First-principles data

TS3 (aqueous Ta–O cleavage by HF2⁻, TaO(OH)2-OTaO(OH)2 cluster model of Ta2O5), 4 further explicit waters, etchant at 1 mol/L, a path on which the metal first binds the new group; at this point: 2 H transfers | B3LYP-D4/C-PCM | Ta(central)–O(leaving) bond length: 2.007 Å | magnitude of the imaginary frequency ν‡: 692 1/cm
gas-phase protolysis TaH3Cp2 + HCOOH → TaH2(HCOO)Cp2 + H2 | ωB97X-D3(BJ) | r(Ta–O) for the bond formed in the first product: 2.16 Å | Mayer bond index for the Ta-O bond formed in the first product: 0.72 | q_Hirshfeld(Ta) in product 1: 0.40 e | newly formed H–H bond length in the second product: 0.76 Å | order of the new H–H bond in the second reaction product from Mayer analysis: 1.00